DFT results

crystal  case  theory  remark  electronic energy change of the reaction, ΔE [eV]  free energy change of the reaction at 200 °C, 1 bar of each gas [eV]  free energy change of the reaction at 300 °C, 1 bar of each gas [eV]  free energy change of the reaction at 400 °C, 1 bar of each gas [eV]
reaction 5 HfSi(s) + Si2Cl6(g) → 7/2 HfSi2(s) + 3/2 HfCl4(g)  -  optB88-vdW//rev-vdW-DF2  this method missed its lab check, putting depositions too far uphill  -1.95  -2.48  -2.58  -2.67
deposition of one formula unit of solid ScSi from one ScI3(g) and 5/2 SiH2Cl2(g), releasing 3/2 SiI2(g) and 5 HCl(g)  -  rev-vdW-DF2  this method missed its lab check, putting depositions too far uphill  5.93  4.02  3.65  3.28
reaction Ru(C6H6)(chd)(g) + 8 O3(g) → Ru(s) + 12 CO2(g) + 7 H2(g)  chd: 1,3-cyclohexadiene  RPBE//rev-vdW-DF2  this method missed its lab check, putting depositions too far uphill  -59.60  -66.55  -67.82  -69.10
reaction Ni(Me-amd)2(g) + H2(g) → Ni(s) + 4 HCN(g) + 4 CH4(g)  Me-amd: N,N'-dimethylacetamidinate  optB88-vdW//rev-vdW-DF2  this method missed its lab check, putting depositions too far uphill  2.18  -2.52  -3.40  -4.28
the reaction Co(iPr-amd)2(g) + 4 SiH3Cl(g) → CoSi2(s) + 2 CH3CH(CH3)NCCH2(g) + 2 SiCl2(g) + 2 CH3CN(g) + C2H4(g) + 9 H2(g)  iPr-amd: N,N'-diisopropylacetamidinate  optB88-vdW//rev-vdW-DF2  this method missed its lab check, putting depositions too far uphill  7.36  -1.43  -2.98  -4.55
the reaction MoH2Cp2(g) + 4 SiCl4(g) + 4 H2(g) → MoSi2(s) + 2 cyclo[CH(SiCl3)CHCHCHCH](g) + 10 HCl(g)  -  r²SCAN+rVV10//rev-vdW-DF2  this method missed its lab check, putting depositions too far uphill  6.44  3.96  3.44  2.93
the reaction Ti(C6H6)2(g) + NH3(g) → TiN(s) + 2 C6H6(g) + 3/2 H2(g)  -  RPBE//rev-vdW-DF2  this method missed its lab check, putting depositions too far uphill  -2.68  -3.74  -3.90  -4.06
the reaction 2 Ni(Me-amd)2(g) + SiH3CH3(g) → Ni2Si(s) + 4 CH3NC(CH3)NCH2(g) + 7/2 H2(g) + CH3(g)  Me-amd: N,N'-dimethylacetamidinate  RPBE//rev-vdW-DF2  this method missed its lab check, putting depositions too far uphill  3.45  -1.01  -1.77  -2.54
the reaction Ir(hfac)(CO)2(g) + 1/2 SiH(CH3)3(g) → Ir(s) + 1/2 Si(CH3)3(OC(CF3)(CHC(CF3)(O)))(g) + 1/2 Hhfac(g) + 2 CO(g)  Hhfac: hexafluoroacetylacetone (enol), hfac: hexafluoroacetylacetonate  r²SCAN+rVV10//rev-vdW-DF2  this method missed its lab check, putting depositions too far uphill  0.89  -0.30  -0.54  -0.77
the reaction 1/3 Al(CH3)3(g) + 1/3 [CuCl]3(g) → Cu(s) + 1/3 AlCl3(g) + CH3(g)  -  rev-vdW-DF2  this method missed its lab check, putting depositions too far uphill  0.55  0.10  0.03  -0.05
reaction 21/2 ScSi(s) + Sc(Me-amd)Cp2(g) → 19/2 ScH2(s) + 2 ScN(s) + 21/2 SiC(s) + 7/2 C(s)  Me-amd: N,N'-dimethylacetamidinate  rev-vdW-DF2  this method missed its lab check, putting depositions too far uphill  -13.52  -12.64  -12.07  -11.49
reaction MoF5(g) + 5/4 SiHCl3(g) + 5/4 H2(g) → Mo(s) + 5/4 SiF4(g) + 15/4 HCl(g)  -  optB88-vdW//rev-vdW-DF2  this method missed its lab check, putting depositions too far uphill  -2.55  -3.25  -3.40  -3.55
reaction TiF4(g) + Si3H8(g) → TiSi2(s) + SiF4(g) + 4 H2(g)  -  RPBE//rev-vdW-DF2  this method missed its lab check, putting depositions too far uphill  -0.71  -2.01  -2.24  -2.49
the reaction 4 Co(s) + Si2H6(g) → 2 Co2Si(s) + 3 H2(g)  -  rev-vdW-DF2  not checked against measurements  -3.20  -4.14  -4.31  -4.49
reaction Ni(tmeda)Cl2(g) + 8/3 SiH3CH3(g) → NiSi2(s) + tmeda(g) + 2/3 SiHCl3(g) + 4/3 C2H4(g) + 5 H2(g)  tmeda: tetramethylethylenediamine  RPBE//rev-vdW-DF2  this method missed its lab check, putting depositions too far uphill  0.31  -2.63  -3.13  -3.65
reaction 5 TiCl4(g) + 3 SiCl4(g) + 16 H2(g) → Ti5Si3(s) + 32 HCl(g)  -  RPBE//rev-vdW-DF2  this method missed its lab check, putting depositions too far uphill  25.54  19.73  18.49  17.28
the reaction Zr(N(CH3)2)3Cp(g) + 39/8 [Al(CH3)2Cl]2(g) → ZrAl3(s) + 7/2 Al(CH3)2Cp(g) + 13/4 AlCl3(g) + 3 CH3NCH2(g) + 14 H2(g)  -  rev-vdW-DF2  this method missed its lab check, putting depositions too far uphill  17.93  4.97  2.84  0.70
reaction NiCp(NO)(g) + SiH4(g) → NiSi(s) + 4/5 CpH(g) + CO(g) + 3/5 H2(g) + NH3(g)  -  RPBE//rev-vdW-DF2  this method missed its lab check, putting depositions too far uphill  -2.61  -3.44  -3.64  -3.84
reaction MoH2Cp2(g) + 13/2 H2(g) + NH3(g) → MoN(s) + 2 C2H2(g) + 6 CH4(g)  -  r²SCAN+rVV10//rev-vdW-DF2  this method missed its lab check, putting depositions too far uphill  -3.53  -3.03  -3.10  -3.16
reaction Cu(hfac)(cod)(g) + Al(CH3)3(g) + 10 H2(g) → CuAl(s) + cod(g) + CH3CCH(g) + C2H4(g) + 3 CH4(g) + 2 H2O(g) + 6 HF(g)  cod: 1,5-cyclooctadiene, hfac: hexafluoroacetylacetonate  optB88-vdW//rev-vdW-DF2  this method missed its lab check, putting depositions too far uphill  -4.63  -5.53  -5.99  -6.42
the reaction ZrCp2Cl2(g) + 2 SiH4(g) → ZrSi2(s) + 2 CpH(g) + 2 H2(g) + 2 HCl(g)  -  r²SCAN+rVV10//rev-vdW-DF2  this method missed its lab check, putting depositions too far uphill  3.48  1.56  1.18  0.79
reaction Ni(Me-amd)2(g) + 11 AlH(CH3)2(g) → NiAl3(s) + 2 Al(Me-amd)(CH3)2(g) + 6 Al(CH3)3(g) + 11/2 H2(g)  Me-amd: N,N'-dimethylacetamidinate  RPBE//rev-vdW-DF2  this method missed its lab check, putting depositions too far uphill  -9.75  -9.10  -9.04  -8.97
reaction Cu(P(CH3)3)(acac)(g) + 3/2 [Al(N(CH3)2)3]2(g) → CuAl2(s) + Al(N(CH3)2)2(acac)(g) + P(CH3)3(g) + 7/2 HN(CH3)2(g) + 7/2 CH3NCH2(g)  acac: acetylacetonate  rev-vdW-DF2  this method missed its lab check, putting depositions too far uphill  6.06  0.35  -0.74  -1.82
deposition of solid W from gaseous W(CH3)6 and O2 by W(CH3)6 + 6 O2 → W + 6 CO2 + 9 H2, with all other species gaseous  -  RPBE//rev-vdW-DF2  this method missed its lab check, putting depositions too far uphill  -24.02  -29.52  -30.39  -31.28
reaction Co(acac)3(g) + 3/2 SiH3Cl(g) → CoSi(s) + 21/8 CH3CHCHC(CH3)O(g) + 1/2 SiHCl3(g) + 3/2 CO2(g) + 3/8 CO(g) + 2 H2(g)  acac: acetylacetonate  r²SCAN+rVV10//rev-vdW-DF2  this method missed its lab check, putting depositions too far uphill  1.63  -2.03  -2.73  -3.42
reaction 11/7 Mo5Si3(s) + Mo(N(CH3)2)4(g) → 6/7 MoSi2(s) + Si3N4(s) + 8 MoC(s) + 12 H2(g)  -  rev-vdW-DF2  this method missed its lab check, putting depositions too far uphill  -5.93  -13.85  -14.94  -16.07
the reaction TiI4(g) + SiCl4(g) + 4 H2(g) → TiSi(s) + 4 HCl(g) + 4 HI(g)  -  RPBE//rev-vdW-DF2  this method missed its lab check, putting depositions too far uphill  5.63  4.05  3.74  3.43
the reaction Pt(CH3)3Cp(g) + 23/2 O2(g) → Pt(s) + 8 CO2(g) + 7 H2O(g)  -  RPBE//rev-vdW-DF2  this method missed its lab check, putting depositions too far uphill  -48.23  -49.11  -49.36  -49.62
the reaction Ru(acac)3(g) + 2 Al(CH3)3(g) → RuAl(s) + Al(acac)(CH3)2(g) + 5/2 CHCCCH(g) + 4 CO(g) + 21/2 H2(g)  acac: acetylacetonate  rev-vdW-DF2  this method missed its lab check, putting depositions too far uphill  15.47  3.45  1.45  -0.58
reaction NbCp(CO)4(g) + 10/3 SiH2I2(g) → NbSi2(s) + 5/3 CH3CCH(g) + 4/3 SiI2(g) + 4 CO(g) + 1/2 H2(g) + 4 HI(g)  -  optB88-vdW//rev-vdW-DF2  this method missed its lab check, putting depositions too far uphill  8.78  3.45  2.44  1.43
reaction HfI4(g) + 7/3 SiH3CH3(g) → HfSi(s) + 4/3 SiI3CH3(g) + 3 H2(g) + CH4(g)  -  r²SCAN+rVV10//rev-vdW-DF2  this method missed its lab check, putting depositions too far uphill  0.05  -0.78  -0.95  -1.12
the reaction 5 ScCp3(g) + 3 SiCl4(g) + 27/2 H2(g) → Sc5Si3(s) + 15 CpH(g) + 12 HCl(g)  -  r²SCAN+rVV10//rev-vdW-DF2  this method missed its lab check, putting depositions too far uphill  21.02  15.72  14.47  13.31